The (010) surface of orthorhombic La4N2S3 (#58) (top layer S, then La) was studied in r2SCAN, where its surface energy equals 0.85 J/m².